First-principles data

When a Ga atom (bonded to 4 O; 3.66 Å from the defect) at an O vacancy holding one H (charge +1; as H on metal; the missing O was bonded to 3 Ga; nearest metals Ga at 1.9 Å, Ga at 2.2 Å, Ga at 2.3 Å, Ga at 3.3 Å and Ga at 3.7 Å) in glassy Ga₂O₃ is calculated with r2SCAN (remark: such values missed their lab check; a learned potential made the glass; the sign means little, as η is near 1), the ⁷¹Ga C_Q is 16.9 MHz and the EFG asymmetry parameter η is 0.95.
When a Ga atom (bonded to 4 O; 2.68 Å from the defect) at interstitial H (charge -1; as a hydroxyl; nearest metals Ga at 2.7 Å, In at 2.7 Å, In at 2.8 Å, In at 2.9 Å and In at 3.1 Å) in amorphous indium gallium zinc oxide with an atomic ratio of In:Ga:Zn = 2:2:1 is calculated with HSE06 on r2SCAN geometries (remark: such values missed their lab check; a learned potential made the glass; metals trap two of the electrons, and in HSE06 such forms are almost never as stable as charge +1), the ⁷¹Ga C_Q is -14.9 MHz.
When a Ga atom (bonded to 4 O; 3.92 Å from the defect) at an O vacancy (charge 0; the missing O was bonded to 1 In, 1 Ga and 1 Zn; nearest metals In at 1.7 Å, Zn at 2.0 Å, Ga at 2.1 Å, Zn at 2.8 Å and Ga at 3.1 Å) in amorphous InGaZnO₄ generated with a cooling rate of 3 K/ps is calculated with LAK on r2SCAN geometries (remark: such values missed their lab check; a learned potential made the glass; it may ionize in a larger cell), the ⁷¹Ga C_Q is -17.1 MHz.
When a Ga atom (bonded to 4 O; 1.62 Å from the defect) at an O vacancy holding one H (charge -1; as H on metal; the missing O was bonded to 3 Ga; nearest metals Ga at 1.6 Å, In at 1.8 Å, Ga at 2.1 Å, Ga at 3.1 Å and Ga at 3.4 Å) in indium gallium oxide (amorphous, 1 In per 5 Ga) is calculated with HSE06 on r2SCAN geometries (remark: such values missed their lab check; a learned potential made the glass; metals trap two of the electrons, and in HSE06 such forms are almost never as stable as charge +1), the ⁷¹Ga C_Q is -21.8 MHz.
When a Ga atom (bonded to 5 O; 2.62 Å from the defect) at an O vacancy holding two H (charge +2; as one H on metal and a hydroxyl; the missing O was bonded to 2 In, 1 Ga and 1 Zn; nearest metals Ga at 1.7 Å, In at 2.2 Å, Zn at 2.6 Å, In at 2.7 Å and Ga at 3.7 Å) in amorphous indium gallium zinc oxide with an atomic ratio of In:Ga:Zn = 1:3:2 is calculated with r2SCAN (remark: such values missed their lab check; a learned potential made the glass), the ⁷¹Ga C_Q is 16.2 MHz and the EFG asymmetry parameter η is 0.65.
When a Ga atom (bonded to 4 O at 1.82 to 1.88 Å) (the lower in coupling of 2 such) in amorphous indium gallium zinc oxide with an atomic ratio of In:Ga:Zn = 1:1:4 (no defects, quench #4) is calculated with HSE06 on r2SCAN geometries (remark: such values missed their lab check; a learned potential made the glass), the ⁷¹Ga C_Q is 9.2 MHz.
We ran HSE06 on r2SCAN geometries on a Ga atom (bonded to 4 O at 1.82 to 1.97 Å) in amorphous indium gallium zinc oxide with an atomic ratio of In:Ga:Zn = 2:1:1 (no defects, quench #7) (remark: such values missed their lab check; a learned potential made the glass; the sign means little, as η is near 1) and found that its ⁷¹Ga C_Q is -21.7 MHz.
When a Ga atom (bonded to 5 O; 3.34 Å from the defect) at an O vacancy holding one H (charge +1; as H on metal; the missing O was bonded to 1 In and 2 Ga; nearest metals Ga at 1.9 Å, In at 2.5 Å, Ga at 2.9 Å, Ga at 2.9 Å and Ga at 3.3 Å) in amorphous indium gallium zinc oxide with an atomic ratio of In:Ga:Zn = 1:4:1 is calculated with HSE06 on r2SCAN geometries (remark: such values missed their lab check; a learned potential made the glass), the ⁷¹Ga C_Q is -23.9 MHz.
We ran r2SCAN on a Ga atom (bonded to 4 O at 1.79 to 1.88 Å) in gallium zinc oxide (amorphous, 2 Ga per 1 Zn) (no defects, quench #2) (remark: such values missed their lab check; a learned potential made the glass) and found that its ⁷¹Ga C_Q is 19.1 MHz and its EFG asymmetry parameter η is 0.22.
We ran LAK on r2SCAN geometries on a Ga atom (bonded to 4 O; to 5 O without the defect; 3.09 Å from the defect) at interstitial H (charge -1; as a hydroxyl; nearest metals Ga at 2.6 Å, Zn at 2.7 Å, Ga at 3.1 Å, Ga at 3.2 Å and Ga at 3.3 Å) in gallium zinc oxide (amorphous, 5 Ga per 1 Zn) (remark: such values missed their lab check; a learned potential made the glass; metals trap two of the electrons, and in HSE06 such forms are almost never as stable as charge +1; includes a lasting rearrangement of the glass) and found that its ⁷¹Ga C_Q is 18.5 MHz.
We ran r2SCAN on a Ga atom (bonded to 5 O; 3.90 Å from the defect) at an O vacancy holding one H (charge -1; as H on metal; the missing O was bonded to 3 In and 1 Zn; nearest metals In at 1.7 Å, In at 2.1 Å, In at 2.5 Å, In at 2.7 Å and Zn at 3.7 Å) in amorphous indium gallium zinc oxide with an atomic ratio of In:Ga:Zn = 3:1:2 (remark: such values missed their lab check; a learned potential made the glass; it may ionize in a larger cell; metals trap two of the electrons, and in HSE06 such forms are almost never as stable as charge +1) and found that its ⁷¹Ga C_Q is -20.0 MHz and its EFG asymmetry parameter η is 0.81.